First-principles data

According to HSE06 hybrid DFT, Ga2Al3SeI8Br (P1) has a theoretical band gap of 4.04 eV.
At the DFT (PBEsol) level, Sc2Mg12N3 (R-3m) shows a theoretical band gap of 0.00 eV.
According to r2SCAN meta-GGA, CoAl(BO3)2 (P21/c) has a theoretical band gap of 1.49 eV.
At the DD-RSH-CAM level, Al7O3N5 (R3m) shows a theoretical band gap of 4.71 eV.
At the HSE06 hybrid DFT level, Ga2HfS4 (P3m1) shows a theoretical band gap of 1.36 eV.
In experiments on LiTaO3 (R3c), the band gap is 4.7 eV. At the r²SCAN+rVV10 level, paraelectric LiTaO3 shows a theoretical band gap of 3.80 eV.
At the B3LYP level, Li2AlBTe4 (I-4) shows a theoretical band gap of 3.15 eV.
At the HSE06 hybrid DFT level, Ca4SnO6 (R-3c) shows a theoretical band gap of 5.18 eV.
At the r²SCAN+rVV10 level, Ga6W11Te5Se6S17 (P3) shows a theoretical band gap of 0.69 eV.
At the HSE06 hybrid DFT level, Mg2SbN3 (P42/mnm) shows a theoretical band gap of 2.74 eV.
At the HSE06 hybrid DFT level, NbVTe2Cl6O2F8 (Cm) shows a theoretical band gap of 4.14 eV.
At the r2SCAN meta-GGA level, Co2Si3P (P-4m2) shows a theoretical band gap of 0.00 eV.
At the HSE06 hybrid DFT level, MgSn(BO3)2 (R-3) shows a theoretical band gap of 5.90 eV.
At the r2SCAN meta-GGA level, SrMg3Ag2 (P6/mmm) shows a theoretical band gap of 0.00 eV.
At the HSE06 hybrid DFT level, KRuO3 (Pm-3m) shows a theoretical band gap of 1.41 eV.
At the HSE06 hybrid DFT level, GeSi2O6 (C2) shows a theoretical band gap of 6.12 eV.
According to HSE06 hybrid DFT, Cu2HgGeSeS3 (Cm) has a theoretical band gap of 0.94 eV.
At the HSE06 hybrid DFT level, Be5C2N6 (C222) shows a theoretical band gap of 3.99 eV.
At the HSE06 hybrid DFT level, InSiSe3 (R-3) shows a theoretical band gap of 1.68 eV.
At the HSE06 hybrid DFT level, Ge4TeO11 (P-1) shows a theoretical band gap of 2.94 eV.
According to DD-r²SCANH with spin-orbit coupling, LiAg2SbSeS3 (P1) has a theoretical band gap of 1.88 eV.
According to HSE06 hybrid DFT, CaHf2O2N2 (R-3m) has a theoretical band gap of 3.75 eV.
According to HSE06 hybrid DFT, ordered AgBe3Ga0.5Al0.5O5 (Pm) has a theoretical band gap of 3.52 eV.
According to r²SCAN+rVV10, La3RuN4F (I4/mcm) has a theoretical band gap of 0.00 eV.
At the r²SCANh level, SrLaBiTe (P4/mmm) shows a theoretical band gap of 0.48 eV.
Experiment gives SnWO4 (P213) a band gap of 2.7 eV (β (cubic), direct, approximate). According to r²SCANh, β-SnWO4 has a theoretical band gap of 4.69 eV.
According to r²SCAN+rVV10, AuGaO2 (P63/mmc) has a theoretical band gap of 0.26 eV.
According to r²SCAN+rVV10, Sb2AsSe (Cm) has a theoretical band gap of 0.00 eV.
According to HSE06 hybrid DFT, PdGe3O8 (Cmmm) has a theoretical band gap of 2.60 eV.
According to HSEsol, MgAuSeI (Pmc21) has a theoretical band gap of 3.67 eV.
According to r2SCAN meta-GGA, BaCdTe2 (I-42d) has a theoretical band gap of 1.54 eV.
According to r2SCAN meta-GGA, SrMgSn2O6 (R3) has a theoretical band gap of 3.07 eV.